First-principles data

- Mn2Pd4SnSb (R-3m), Bi substituting for Sb, 1 in 4: r2SCAN lattice constant a 4.547 Å, lattice constant c 22.33 Å, mean distance from the doped site to its 8 nearest neighbours 2.895 Å, change in volume per atom 1.082 %